{"formula": "Ba5Ti8ReO23", "sg": "P1", "xc": "r2SCAN+U", "energy gain ΔE of the lowest spin order identified, collinear or noncollinear, vs. the candidate's own order [meV per magnetic atom]": 12.3, "noncollinear stabilization energy with the crystal structure held fixed [meV per magnetic atom]": 10.3, "relative spin angle θ for the closest neighbors that are not collinear [°]": 120, "energy gain of noncollinear order over the lowest collinear state [meV per magnetic atom]": 10.3, "stabilisation energy of non-coplanar magnetic order with respect to the lowest-energy planar or collinear order [meV per magnetic atom]": 0.0, "energy gain of the most stable spin configuration, collinear or otherwise, over ferromagnetic alignment [meV per magnetic atom]": 140}
{"formula": "CuBaO2", "sg": "#191", "xc": "r2SCAN+U", "energy gain ΔE of the lowest spin order identified, collinear or noncollinear, vs. the candidate's own order [meV per magnetic atom]": 6.3, "noncollinear stabilization energy with the crystal structure held fixed [meV per magnetic atom]": 7.6, "relative spin angle θ for the closest neighbors that are not collinear [°]": 120, "energy gain of noncollinear order over the lowest collinear state [meV per magnetic atom]": 6.3, "stabilisation energy of non-coplanar magnetic order with respect to the lowest-energy planar or collinear order [meV per magnetic atom]": 0.0, "energy gain of the most stable spin configuration, collinear or otherwise, over ferromagnetic alignment [meV per magnetic atom]": 104}
{"formula": "Mn3ZnO4", "sg": "#215", "xc": "r2SCAN+U", "energy gain ΔE of the lowest spin order identified, collinear or noncollinear, vs. the candidate's own order [meV per magnetic atom]": 12.8, "noncollinear stabilization energy with the crystal structure held fixed [meV per magnetic atom]": 15.6, "relative spin angle θ for the closest neighbors that are not collinear [°]": 120, "energy gain of noncollinear order over the lowest collinear state [meV per magnetic atom]": 12.8, "stabilisation energy of non-coplanar magnetic order with respect to the lowest-energy planar or collinear order [meV per magnetic atom]": 0.0, "energy gain of the most stable spin configuration, collinear or otherwise, over ferromagnetic alignment [meV per magnetic atom]": 143}
{"formula": "CuFeSc2O5", "sg": "P-6m2", "xc": "r2SCAN+U", "energy gain ΔE of the lowest spin order identified, collinear or noncollinear, vs. the candidate's own order [meV per magnetic atom]": 16.5, "noncollinear stabilization energy with the crystal structure held fixed [meV per magnetic atom]": 21.7, "relative spin angle θ for the closest neighbors that are not collinear [°]": 120, "energy gain of noncollinear order over the lowest collinear state [meV per magnetic atom]": 16.5, "stabilisation energy of non-coplanar magnetic order with respect to the lowest-energy planar or collinear order [meV per magnetic atom]": 0.0, "energy gain of the most stable spin configuration, collinear or otherwise, over ferromagnetic alignment [meV per magnetic atom]": 253}
{"formula": "Ru3Ca4SbO14", "sg": "#166", "xc": "r2SCAN", "energy gain ΔE of the lowest spin order identified, collinear or noncollinear, vs. the candidate's own order [meV per magnetic atom]": 0.0, "noncollinear stabilization energy with the crystal structure held fixed [meV per magnetic atom]": 13.6, "energy gain of noncollinear order over the lowest collinear state [meV per magnetic atom]": 0.0, "stabilisation energy of non-coplanar magnetic order with respect to the lowest-energy planar or collinear order [meV per magnetic atom]": 0.0, "energy gain of the most stable spin configuration, collinear or otherwise, over ferromagnetic alignment [meV per magnetic atom]": 72, "magnetisation with non-collinear order allowed [T]": 0.00}
{"formula": "FeRbO2", "sg": "#4", "xc": "r2SCAN+U", "energy gain ΔE of the lowest spin order identified, collinear or noncollinear, vs. the candidate's own order [meV per magnetic atom]": 17.8, "noncollinear stabilization energy with the crystal structure held fixed [meV per magnetic atom]": 15.2, "relative spin angle θ for the closest neighbors that are not collinear [°]": 134, "energy gain of noncollinear order over the lowest collinear state [meV per magnetic atom]": 17.8, "stabilisation energy of non-coplanar magnetic order with respect to the lowest-energy planar or collinear order [meV per magnetic atom]": 0.0, "energy gain of the most stable spin configuration, collinear or otherwise, over ferromagnetic alignment [meV per magnetic atom]": 315}
{"formula": "pyroxmangite (MnSiO3)", "sg": "P-1", "xc": "r2SCAN+U", "energy gain ΔE of the lowest spin order identified, collinear or noncollinear, vs. the candidate's own order [meV per magnetic atom]": 0.0, "noncollinear stabilization energy with the crystal structure held fixed [meV per magnetic atom]": 0.0, "energy gain of noncollinear order over the lowest collinear state [meV per magnetic atom]": 0.0, "stabilisation energy of non-coplanar magnetic order with respect to the lowest-energy planar or collinear order [meV per magnetic atom]": 0.0, "energy gain of the most stable spin configuration, collinear or otherwise, over ferromagnetic alignment [meV per magnetic atom]": 7, "magnetisation with non-collinear order allowed [T]": 0.00}
{"formula": "(H3O)Ru3O6(SO4)2", "sg": "R3m", "xc": "r2SCAN+rVV10", "energy gain ΔE of the lowest spin order identified, collinear or noncollinear, vs. the candidate's own order [meV per magnetic atom]": 0.0, "noncollinear stabilization energy with the crystal structure held fixed [meV per magnetic atom]": 6.7, "energy gain of noncollinear order over the lowest collinear state [meV per magnetic atom]": 0.0, "stabilisation energy of non-coplanar magnetic order with respect to the lowest-energy planar or collinear order [meV per magnetic atom]": 0.0, "energy gain of the most stable spin configuration, collinear or otherwise, over ferromagnetic alignment [meV per magnetic atom]": 65, "magnetisation with non-collinear order allowed [T]": 0.06}
{"formula": "Ca5V3O13", "sg": "P63/m", "xc": "r2SCAN", "energy gain ΔE of the lowest spin order identified, collinear or noncollinear, vs. the candidate's own order [meV per magnetic atom]": 0.0, "noncollinear stabilization energy with the crystal structure held fixed [meV per magnetic atom]": 0.0, "energy gain of noncollinear order over the lowest collinear state [meV per magnetic atom]": 0.0, "stabilisation energy of non-coplanar magnetic order with respect to the lowest-energy planar or collinear order [meV per magnetic atom]": 0.0, "energy gain of the most stable spin configuration, collinear or otherwise, over ferromagnetic alignment [meV per magnetic atom]": 12, "magnetisation with non-collinear order allowed [T]": 0.00}
{"formula": "CsTl2Fe3O6", "sg": "P321", "xc": "r2SCAN+rVV10", "energy gain ΔE of the lowest spin order identified, collinear or noncollinear, vs. the candidate's own order [meV per magnetic atom]": 0.0, "noncollinear stabilization energy with the crystal structure held fixed [meV per magnetic atom]": 0.0, "energy gain of noncollinear order over the lowest collinear state [meV per magnetic atom]": 0.0, "stabilisation energy of non-coplanar magnetic order with respect to the lowest-energy planar or collinear order [meV per magnetic atom]": 0.0, "energy gain of the most stable spin configuration, collinear or otherwise, over ferromagnetic alignment [meV per magnetic atom]": 468, "magnetisation with non-collinear order allowed [T]": 0.00}
{"formula": "Fe3Sb7O14Br2", "sg": "#146", "xc": "r2SCAN+U+rVV10", "energy gain ΔE of the lowest spin order identified, collinear or noncollinear, vs. the candidate's own order [meV per magnetic atom]": 8.5, "noncollinear stabilization energy with the crystal structure held fixed [meV per magnetic atom]": 9.5, "relative spin angle θ for the closest neighbors that are not collinear [°]": 120, "energy gain of noncollinear order over the lowest collinear state [meV per magnetic atom]": 8.5, "stabilisation energy of non-coplanar magnetic order with respect to the lowest-energy planar or collinear order [meV per magnetic atom]": 0.0, "energy gain of the most stable spin configuration, collinear or otherwise, over ferromagnetic alignment [meV per magnetic atom]": 78}
{"formula": "ZrAg3Cs2F12", "sg": "#5", "xc": "r2SCAN", "energy gain ΔE of the lowest spin order identified, collinear or noncollinear, vs. the candidate's own order [meV per magnetic atom]": 0.0, "noncollinear stabilization energy with the crystal structure held fixed [meV per magnetic atom]": 0.0, "energy gain of noncollinear order over the lowest collinear state [meV per magnetic atom]": 0.0, "stabilisation energy of non-coplanar magnetic order with respect to the lowest-energy planar or collinear order [meV per magnetic atom]": 0.0, "energy gain of the most stable spin configuration, collinear or otherwise, over ferromagnetic alignment [meV per magnetic atom]": 61, "magnetisation with non-collinear order allowed [T]": 0.00}
{"formula": "MnS2", "sg": "R-3m", "xc": "r2SCAN+rVV10", "energy gain ΔE of the lowest spin order identified, collinear or noncollinear, vs. the candidate's own order [meV per magnetic atom]": 1.6, "noncollinear stabilization energy with the crystal structure held fixed [meV per magnetic atom]": 3.4, "relative spin angle θ for the closest neighbors that are not collinear [°]": 60, "energy gain of noncollinear order over the lowest collinear state [meV per magnetic atom]": 0.5, "stabilisation energy of non-coplanar magnetic order with respect to the lowest-energy planar or collinear order [meV per magnetic atom]": 0.0, "energy gain of the most stable spin configuration, collinear or otherwise, over ferromagnetic alignment [meV per magnetic atom]": 7}